First-principles data

Q: What does EAM (force field) give for Fe5Pt4 in I4/mmm, No. 139?
A: The Voigt–Reuss–Hill shear modulus is 48.31 GPa, the Young's modulus (Voigt–Reuss–Hill average) is 133.7 GPa, the elastic tensor component C11 is 287.2 GPa, the elastic tensor component C12 is 95.13 GPa, the elastic tensor component C13 is 175.5 GPa and the elastic tensor component C33 is 268.2 GPa.